Calculated properties

crystal	symmetry	system	functional	remark	result
Ga₂AlAsSe₃	Cm	-	TM	-	calculated largest spacing between adjacent energy levels near the Fermi level 0.630 eV; calculated E_gap (HOMO-LUMO) 0.630 eV
Ra₂ZrO₄	I4/mmm	-	HSE06	-	formation enthalpy -3.07 eV per atom
VRu₂Zn	Fm-3m	-	r²SCAN	-	density of states within about 0.4 eV of the Fermi energy 0.781 states/eV per atom
Sc₅SnBi₄	I4/m	-	r²SCAN	-	lattice constant a 9.471 Å; lattice constant c 5.987 Å
La6GeBi2Te3	C2/m	neutral La interstitial, 36-atom cell	HSE06	-	density of states within about 0.4 eV of the Fermi energy 0.372 states/eV per atom
Co₂Pd₃Ni₃	Cm	-	HSE06	-	density of states within about 0.4 eV of the Fermi energy 0.323 states/eV per atom; spin polarisation of the electronic states near the Fermi level -32.05 %; largest local spin magnetic moment μ_spin 2.216 μ_B
ScTi₂N₂	Immm	-	r²SCAN	-	calculated energy band gap 0.00 eV
BaPdZn₂	R3m	-	MACE-MPA-0 (machine-learned potential)	-	atomic volume 25.2 A^3/atom
SrAuBi₂	P4/nmm	-	vdW-DF3-opt1	-	density of states within about 0.2 eV of the Fermi energy 0.559 states/eV per atom
Ni5Si	Cmmm	(010) surface, 20.4 Å film	GGA-PBEsol	-	magnetic moment per atom 0.11 μ_B/atom
Mg2YAg	Cmcm	neutral B interstitial, 32-atom cell	LDA	-	density of states within about 0.4 eV of the Fermi energy 0.630 states/eV per atom
MgY₂Te₄	C2/m	(110) surface plane, film thickness 12.2 Å	MACE-MPA-0 (machine-learned potential)	-	surface energy γ 0.45 J/m²
NbIr	P4/mmm	W substitutional on Ir (W_Ir), 1 out of 16	HSE06	-	density of states within about 0.4 eV of the Fermi energy 0.574 states/eV per atom
Au₅Cu₃Sn₈	P3m1	neutral native Au interstitial (Auᵢ), 48-atom cell, chemical potentials of the pure elements	r²SCAN	-	energy of formation 0.36 eV
Rh₂ZnB	Cmcm	(110) surface plane, film thickness 8.4 Å	GGA-PBEsol	-	surface energy γ 2.34 J/m²
AuSn5Sb4	I4/mmm	neutral Sn interstitial, 30-atom cell, from the pure elements	BEEF-vdW	doubtful: it includes the strain energy of another functional's geometry	energy of formation 1.08 eV
Al6P3As2Sb	Cm	Be substituting for Al (site 4 of 6), 1 in 36	r²SCAN	-	lattice constant a 13.28 Å; cell length b 3.957 Å; lattice constant c 11.36 Å; ⟨d⟩ from the doped site to its 4 NNs 2.298 Å; change in cell volume per atom -0.813 %
PdIn	Pm-3m	Rh substituting for In, 12.5% Rh	GGA-PBEsol	-	density of states within about 0.4 eV of the Fermi energy 0.404 states/eV per atom
Ca3Ag2F8	P2/m	(100) surface, 13.3 Å film	HSE06	-	E_vac − E_VBM 6.79 eV
InGeO₃	P-31m	(10-10) surface plane, film thickness 18.5 Å	r²SCAN	-	E_vac − E_VBM 5.79 eV
cristobalite-type PNO	I2₁2₁2₁	neutral P vacancy (V_P), 48-atom host supercell	r²SCAN	-	calculated largest spacing between adjacent energy levels near the Fermi level 1.824 eV; calculated E_gap (HOMO-LUMO) 0.152 eV
ordered HfSb₀.₅As₀.₂₅P₀.₂₅	P-3m1	(11-20) surface plane, film thickness 5.7 Å	HSE06	doubtful: it includes the strain energy of another functional's geometry	surface energy γ 1.53 J/m²
CsScMnBr6	P312	(11-20) surface, 6.8 Å film	HISS	-	E_vac − E_VBM 8.08 eV
Pb₃SnSSe₃	R3m	-	r²SCAN	-	lattice constant a 4.304 Å; lattice constant c 42.24 Å